Computed values

LAK on r2SCAN geometries gives a Zn atom (bonded to 4 O; 3.91 Å from the defect) at interstitial H (charge -1; as a hydroxyl; nearest metals Ga at 2.3 Å, Ga at 2.5 Å, Ga at 2.5 Å, Zn at 3.0 Å and Zn at 3.5 Å) in amorphous gallium zinc oxide with an atomic Ga:Zn ratio of 1:2 (remark: such values missed their lab check; a learned potential made the glass; metals trap two of the electrons, and in HSE06 such forms are almost never as stable as charge +1) a nuclear quadrupole coupling constant C_Q of ⁶⁷Zn of -13.0 MHz.

r²SCAN gives a Zn atom (with a share of the trapped electrons; neighbours O at 1.95, 2.15 and 2.17 Å; nearest metal Zn at 2.40 Å; 1.77 Å from the defect) at an O vacancy holding one H (charge -1; as H on metal; the missing O was bonded to 4 Zn; nearest metals Zn at 1.6 Å, Zn at 1.8 Å, Zn at 1.8 Å, Zn at 2.3 Å and Zn at 3.1 Å) in a-In–Ga–Zn–O with cation ratio In:Ga:Zn = 1:3:6 (remark: such values missed their lab check; a learned potential made the glass; metals trap two of the electrons, and in HSE06 such forms are almost never as stable as charge +1) a nuclear quadrupole coupling constant C_Q of ⁶⁷Zn of -21.3 MHz and an EFG tensor asymmetry of 0.72.

HSE06 on r2SCAN geometries gives a Zn atom (bonded to 4 O; 2.62 Å from the defect) at interstitial H (charge +1; as a hydroxyl; nearest metals Zn at 2.4 Å, Zn at 2.6 Å, Zn at 2.6 Å, Zn at 2.8 Å and Zn at 2.9 Å) in amorphous indium zinc oxide with an atomic In:Zn ratio of 1:5 (remark: such values missed their lab check; a learned potential made the glass; includes a lasting rearrangement of the glass) a nuclear quadrupole coupling constant C_Q of ⁶⁷Zn of 23.5 MHz.

LAK on r2SCAN geometries gives a Zn atom (bonded to 5 O; 3.26 Å from the defect) at an O vacancy with one H 2.1 Å away (charge -1; as H on metal; the missing O was bonded to 1 In, 1 Ga and 1 Zn; the metals nearest to the vacant site are Zn at 1.5 Å, Ga at 1.6 Å, In at 2.4 Å, Ga at 3.1 Å and Zn at 3.3 Å) in a-In–Ga–Zn–O with cation ratio In:Ga:Zn = 1:3:2 (remark: such values missed their lab check; a learned potential made the glass; the structure isn't a minimum in HSE06; metals trap two of the electrons, and in HSE06 such forms are almost never as stable as charge +1) a nuclear quadrupole coupling constant C_Q of ⁶⁷Zn of 18.6 MHz.

HSE06 on r2SCAN geometries predicts that a Zn atom (bonded to 3 O; to 4 O without the defect; 1.71 Å from the defect) at an O vacancy with one H 3.0 Å away (charge -1; as H on metal; the missing O was bonded to 1 In and 2 Zn; the metals nearest to the vacant site are In at 1.5 Å, Zn at 1.7 Å, Zn at 2.6 Å, Ga at 3.1 Å and Zn at 3.1 Å) in a-In–Ga–Zn–O with cation ratio In:Ga:Zn = 1:1:4 (remark: such values missed their lab check; a learned potential made the glass; metals trap two of the electrons, and in HSE06 such forms are almost never as stable as charge +1) has a nuclear quadrupole coupling constant C_Q of ⁶⁷Zn of 14.2 MHz.

HSE06 on r2SCAN geometries predicts that a Zn atom (bonded to 4 O at 1.92 to 1.98 Å) in amorphous In-Ga-Zn oxide (In:Ga:Zn = 2:1:3) (defect-free, quenched sample 4) (remark: such values missed their lab check; a learned potential made the glass) has a nuclear quadrupole coupling constant C_Q of ⁶⁷Zn of -19.6 MHz.

r²SCAN gives a Zn atom (bonded to 4 O; 3.34 Å from the defect) at interstitial H (charge -1; as H on metal; nearest metals Zn at 1.7 Å, Zn at 2.0 Å, Zn at 2.4 Å, Zn at 2.5 Å and Zn at 2.9 Å) in amorphous gallium zinc oxide with an atomic Ga:Zn ratio of 1:5 (remark: such values missed their lab check; a learned potential made the glass; usually not the lowest form at this charge) a nuclear quadrupole coupling constant C_Q of ⁶⁷Zn of 24.3 MHz and an EFG tensor asymmetry of 0.48.

r²SCAN predicts that a Zn atom (with a share of the trapped electrons; neighbours O at 1.96, 2.04 and 2.17 Å; nearest metal Zn at 2.48 Å; 4.04 Å from the defect) at interstitial H (charge -1; as a hydroxyl; nearest metals Zn at 2.5 Å, Zn at 2.6 Å, Zn at 2.6 Å, In at 2.7 Å and In at 2.7 Å) in amorphous In-Zn oxide (In:Zn = 1:2) (remark: such values missed their lab check; a learned potential made the glass; it may ionize in a larger cell; metals trap two of the electrons, and in HSE06 such forms are almost never as stable as charge +1; includes a lasting rearrangement of the glass) has a nuclear quadrupole coupling constant C_Q of ⁶⁷Zn of 24.0 MHz and an EFG tensor asymmetry of 0.65.